Calculated properties

reaction Ru(EtCp)(dmpd)* → Ru(EtCp)* + dmpd* on Ru(10-15) precovered with 5.9 CO per nm², 1.69 nm² cell, dmpd: 2,4-dimethylpentadienyl by r2SCAN+rVV10//rev-vdW-DF2 (remark: the same calculation in rev-vdW-DF2 missed its lab check on clean surfaces' barriers; the barrier may be too high, as the path starts above the reactants' lowest state; any barrier to entering the layer is left out; only an estimate, as no saddle converged) → transition-state energy relative to the gas-phase reactant -3.83 eV
H$_{2}$* dissociation to 2 H* on PF$_{3}$/Mo(110) at a coverage of 3.6 PF$_{3}$/nm², surface cell area 1.12 nm² by optB88-vdW//rev-vdW-DF2 (remark: the same calculation in rev-vdW-DF2 missed its lab check on clean surfaces' barriers; any barrier to entering the layer is left out) → transition-state energy relative to the gas-phase reactant -0.28 eV
breakup of surface-bound (CH3)2NNH2 into adsorbed N(CH3)2 and NH2 fragments on the (111) face of iridium already carrying 7.8 CO per square nanometer, simulation cell of 1.03 nm² in the surface plane by r2SCAN+rVV10//rev-vdW-DF2 (remark: the same calculation in rev-vdW-DF2 missed its lab check on clean surfaces' barriers; the layer rearranges into a higher form than its reference, and a lower one may exist; any barrier to entering the layer is left out) → transition-state energy relative to the gas-phase reactant -0.73 eV
reaction Co(tmeda)Cl2* → CoCl2* + tmeda* on Co/Si-terminated CoSi(100) precovered with 6.4 Cl per nm², 1.56 nm² cell, tmeda: tetramethylethylenediamine by optB88-vdW//rev-vdW-DF2 (remark: the same calculation in rev-vdW-DF2 missed its lab check on clean surfaces' barriers; the barrier may be far too high, as the path may not begin at the reactant's lowest pose; any barrier to entering the layer is left out; only an estimate, as no saddle converged) → transition-state energy relative to the gas-phase reactant -0.51 eV